Crystal & Symmetry & Theory & Result \\
\hline
Co1 N5 Ti2 Y2 & C2/m, no. 12 & DFT-r2SCAN & density 5.61 g/cm3; energy relative to the most stable decomposition products 226 meV atom⁻¹; cohesive energy per atom 6.00 eV per atom; density of states at the Fermi energy 0.07 per eV per atom \\
BaCuTiTe3 & Cmcm & DFT-PBEsol & density 6.52 g/cm3; energy relative to the most stable decomposition products 90 meV atom⁻¹; density of states at the Fermi energy 0.71 per eV per atom \\
Al1 Ir3 Mn4 & I$\bar{4}$m2, no. 119 & DFT-r2SCAN & density 12.37 g/cm3; energy relative to the most stable decomposition products 97 meV atom⁻¹; cohesive energy per atom 5.21 eV per atom; density of states at the Fermi energy 0.35 per eV per atom \\
Ge5 Pt5 Ta4 & Cc, no. 9 & DFT-r2SCAN & density 12.69 g/cm3; energy relative to the most stable decomposition products 1 meV atom⁻¹; cohesive energy per atom 6.19 eV per atom \\
Mn3GaSiTe6 & P31c & DFT-r2SCAN & density 5.55 g/cm3; energy relative to the most stable decomposition products 72 meV atom⁻¹; cohesive energy per atom 3.18 eV per atom; density of states at the Fermi energy 0.38 per eV per atom \\
TaCo3B2 & P21/m & DFT-r2SCAN & density 10.80 g/cm3; energy relative to the most stable decomposition products 112 meV atom⁻¹; cohesive energy per atom 6.06 eV per atom; density of states at the Fermi energy 0.55 per eV per atom \\
Ba2Cu2Se3 & Pnma & DFT-r2SCAN & density 5.95 g/cm3; energy relative to the most stable decomposition products 59 meV atom⁻¹; cohesive energy per atom 4.15 eV per atom \\
Hf2 Ni3 V5 & R$\bar{3}$m, no. 166 & DFT-r2SCAN & density 9.27 g/cm3; energy relative to the most stable decomposition products 112 meV atom⁻¹; cohesive energy per atom 5.16 eV per atom; density of states at the Fermi energy 0.70 per eV per atom \\
Ta2ON2 & Cmc21 & r2SCAN+rVV10 & density 11.90 g/cm3; energy relative to the most stable decomposition products 32 meV atom⁻¹; cohesive energy per atom 7.71 eV per atom \\
Co2 Ni1 O6 Sn1 & R3, no. 146 & r2SCAN+U+rVV10 & density 6.68 g/cm3; energy relative to the most stable decomposition products 85 meV atom⁻¹ \\
P12O25 & P21/m & r2SCAN+rVV10 & density 2.86 g/cm3; energy relative to the most stable decomposition products 25 meV atom⁻¹; cohesive energy per atom 5.10 eV per atom \\
Mo1 O5 Zr1 & P2$_{1}$/c, no. 14 & r2SCAN+rVV10 & density 5.20 g/cm3; energy relative to the most stable decomposition products 52 meV atom⁻¹; cohesive energy per atom 6.53 eV per atom \\